First-principles data

ωB97X-D3(BJ) run on gaseous SbCl3(thf)⁺, doublet, cation of: trichloro(tetrahydrofuran)antimony finished: largest Cl-Sb-O angle = 157 degrees